DFT results

Ge2Sb4SeTe7 (Pm), Br replacing Te (Br_{Te}) (site 2 of 7), 1 of 14 replaced by HSE06 => calculated electronic gap between occupied and empty levels 0.000 eV
MgCd3S2Se2 (11-20) (R3m), film 10.5 angstroms in thickness by r2SCAN => ionization potential 6.07 eV
LiCaCoH6, (110) film, about 9 Å thick, with Cl for the outermost H by r2SCAN => near-Fermi-level density of states (DOS, window half-width ≈ 0.2 eV) 0.072 states/eV per atom
HgIn4As4Se (11-20) (R3m), film 6.5 angstroms in thickness by PBEsol => surface energy 0.50 J m⁻²
LiFeSn2O6 (C2/c), (001) surface, 11.0 Å film by r²SCAN+rVV10 (remark: not the ground state; doubtful: it includes the strain energy of another functional's geometry) => surface energy 1.38 J m⁻²
delafossite LaCuO2 (R-3m), Lu substituting for La, 1 in 8 by SCAN+rVV10 (remark: doubtful: it includes the strain energy of another functional's geometry) => substitution energy E_sub 0.24 eV
Cu4CoSnSiS7 (P1) by PBEsol (remark: not the ground state) => B0 87 GPa
IrRhAl4 (010) (C2/m), film 7.1 angstroms in thickness by vdW-DF3-opt2 (remark: doubtful: it includes the strain energy of another functional's geometry) => surface energy 2.30 J m⁻²
TaPt5, film, in (110) orientation,, ~14 Å thick ({311} of the parent cubic lattice), outermost Pt replaced by Pd by r2SCAN => near-Fermi-level density of states (DOS, window half-width ≈ 0.2 eV) 0.576 states/eV per atom
Hf2WTiC4 (R3m) by r²SCAN+SOC => near-Fermi-level density of states (DOS, window half-width ≈ 0.4 eV) 0.234 states/eV per atom
UWC2 (Pnma), (001) surface, 5.5 Å film by r2SCAN => E_vac − EF 4.88 eV
Sr2SnO4 (Cmce), Rh replacing Sn (Rh_{Sn}), 1 of 4 replaced by r2SCAN => calculated electronic gap between occupied and empty levels 0.329 eV
ScMnRh6 (Pmmm) by r²SCAN+rVV10 => near-Fermi-level density of states (DOS, window half-width ≈ 0.4 eV) 0.986 states/eV per atom, largest single-site spin moment (m_max) 3.853 μ_B
TaMo3Se8 (Pm), As replacing Se (As_{Se}) (site 7 of 8), 12.5% As-doped by r²SCAN+D3(BJ) (remark: doubtful: the average over energy may be far from the value at the Fermi level itself, and can even change the other way) => near-Fermi-level density of states (DOS, window half-width ≈ 0.4 eV) 0.377 states/eV per atom
NiCu3 (P4/mmm), Li replacing Cu (Li_{Cu}) (next to 8 Cu and 4 Ni), 1 of 24 replaced by r2SCAN => lattice parameter a 2.511 Å, c lattice constant 7.061 Å, mean dopant–neighbour distance over the 12 closest atoms 2.512 Å, per-atom volume change ΔV/V0 -0.007 %
Ba2MgP2 (Cmc21), (100) surface, 4.4 Å film by HISS => electron affinity (EA) 1.12 eV
Sc3GeN (P4/mbm), (100) surface, 6.1 Å film by PBEsol => near-Fermi-level density of states (DOS, window half-width ≈ 0.2 eV) 1.192 states/eV per atom
W6PtNi (P4/mmm) by r2SCAN => near-Fermi-level density of states (DOS, window half-width ≈ 0.4 eV) 0.765 states/eV per atom
Fe5CoPd2Ni2 (P4/mmm), Mn replacing Fe (Mn_{Fe}) (next to 4 Co, 4 Fe and 4 Ni), 10% Mn-doped by r2SCAN => near-Fermi-level density of states (DOS, window half-width ≈ 0.4 eV) 0.659 states/eV per atom, spin polarization near the Fermi level -61.17 %, total spin magnetic moment of the cell 39.42 μ_B, largest single-site spin moment (m_max) 3.538 μ_B
BeCdSnPbAs4 (C2) by HSE06 => calculated bandgap 0.34 eV
MgZr2N (11-20) (R3m), film 9.8 angstroms in thickness by TASK => calculated bandgap 0.00 eV
Sc5GaTe4 (100) (I4/m), film 9.1 angstroms in thickness by PBEsol => near-Fermi-level density of states (DOS, window half-width ≈ 0.2 eV) 0.683 states/eV per atom
Bi3SbAsSe2 (P-1) by PET-MAD-S 1.6 (machine-learned potential) => volume 31.0 A^3/atom
Zn3Al (I4/mmm), neutral vacant Al site (Va_{Al}), periodic cell with 32 atoms by HSE06 => near-Fermi-level density of states (DOS, window half-width ≈ 0.4 eV) 0.284 states/eV per atom